At the r2SCAN meta-GGA level, Ba2Pd12Si7 (P-6) shows a per-atom electron population of the occupied Ba(5p) states of 5.9, an occupied Ba 5p band center relative to the Fermi level of -13.03 eV, a per-atom electron population of the occupied Pd(4d) states of 9.3, an occupied Pd 4d band center relative to the Fermi level of -3.65 eV, a per-atom electron population of the occupied Si(3p) states of 2.9 and an occupied Si 3p band center relative to the Fermi level of -3.75 eV.